Computed values

crystal  space group  functional  result
RhPTe  P213  PET-OMAD-S (machine-learned potential)  shear modulus (Hill average) 76.99 GPa; Young's modulus (Hill average) 194.9 GPa; elastic constant C11 270.1 GPa; elastic constant C12 73.38 GPa; elastic constant C44 65.31 GPa; Poisson's ratio (Hill average) 0.266
Y2CuAl  P4/mmm  PET-OMAD-S (machine-learned potential)  shear modulus (Hill average) 34.10 GPa; Young's modulus (Hill average) 86.98 GPa; elastic constant C11 94.98 GPa; elastic constant C12 45.26 GPa; elastic constant C13 52.39 GPa; elastic constant C33 91.11 GPa
In3Al2NSb4  R3m  PET-OMAD-S (machine-learned potential)  shear modulus (Hill average) 15.29 GPa; Young's modulus (Hill average) 41.61 GPa; elastic constant C11 66.19 GPa; elastic constant C12 42.11 GPa; elastic constant C13 33.98 GPa; elastic constant C33 99.45 GPa
Cd4ZnSSe4  R3m  Stillinger-Weber (force field)  shear modulus (Hill average) 32.19 GPa; Young's modulus (Hill average) 81.42 GPa; elastic constant C11 107.9 GPa; elastic constant C12 37.39 GPa; elastic constant C13 31.85 GPa; elastic constant C33 101.9 GPa
MgHfRh4Zn2  P4/mmm  MACE-MPA-0 (machine-learned potential)  shear modulus (Hill average) 70.10 GPa; Young's modulus (Hill average) 183.4 GPa; elastic constant C11 269.3 GPa; elastic constant C12 82.18 GPa; elastic constant C13 128.8 GPa; elastic constant C33 216.1 GPa
Rb4SeS5  Cm  PET-MAD-S 1.6 (machine-learned potential)  shear modulus (Hill average) 9.74 GPa; Young's modulus (Hill average) 24.49 GPa; Poisson's ratio (Hill average) 0.257; longitudinal speed of sound in a polycrystal 3.095 km/s; transverse speed of sound in a polycrystal 1.770 km/s; elastic Debye temperature 186.3 K
Ti2RhAl5  Cmmm  PET-MAD-S 1.6 (machine-learned potential)  shear modulus (Hill average) 65.93 GPa; Young's modulus (Hill average) 166.7 GPa; Poisson's ratio (Hill average) 0.264; longitudinal speed of sound in a polycrystal 6.678 km/s; transverse speed of sound in a polycrystal 3.780 km/s; elastic Debye temperature 507.4 K
TlGaO2Cl2  C2/c  rVV10  shear modulus (Hill average) 18.77 GPa; Young's modulus (Hill average) 47.98 GPa; highest zone-centre vibration of the computed cell 635.7 cm⁻¹; energy of mixing from TlOCl and GaOCl in the Pmmn structure 14.23 meV/atom; Poisson's ratio (Hill average) 0.279
SrSnSSe  Pmm2  LDA  shear modulus (Hill average) 23.20 GPa; Young's modulus (Hill average) 59.99 GPa; Poisson's ratio (Hill average) 0.293; longitudinal speed of sound in a polycrystal 3.985 km/s; transverse speed of sound in a polycrystal 2.156 km/s
Ta4As3P5  P1  PET-OMAD-S (machine-learned potential)  shear modulus (Hill average) 97.21 GPa; Young's modulus (Hill average) 240.2 GPa; highest zone-centre vibration of the computed cell 374.4 cm⁻¹; energy of mixing from TaAs2 and TaP2 in the C2/m structure 14.13 meV/atom; Poisson's ratio (Hill average) 0.235; longitudinal speed of sound in a polycrystal 5.487 km/s
ZrNiSi2  P4mm  PET-OMat-S (machine-learned potential)  shear modulus (Hill average) 57.96 GPa; Young's modulus (Hill average) 148.9 GPa; highest zone-centre vibration of the computed cell 338.4 cm⁻¹; Poisson's ratio (Hill average) 0.285; longitudinal speed of sound in a polycrystal 5.849 km/s; transverse speed of sound in a polycrystal 3.209 km/s
KInO2  P63/mmc  PET-OMAD-S (machine-learned potential)  shear modulus (Hill average) 47.91 GPa; Young's modulus (Hill average) 122.4 GPa; elastic constant C11 179.6 GPa; elastic constant C12 70.11 GPa; elastic constant C13 44.31 GPa; elastic constant C33 154.9 GPa